* polar orthorhombic hafnium dioxide (Pca2₁, orthorhombic), Hᵢ–Hᵢ pair: hybrid DFT (HSE06) metastable (2+/+) level relative to the valence band maximum 5.29 eV, metastable (2+/+) level's depth below the conduction band minimum 0.79 eV, metastable (+/0) level relative to the valence band maximum 2.37 eV, metastable (+/0) level's depth below the conduction band minimum 3.71 eV, metastable (0/−) level relative to the valence band maximum 5.88 eV, metastable (0/−) level's depth below the conduction band minimum 0.21 eV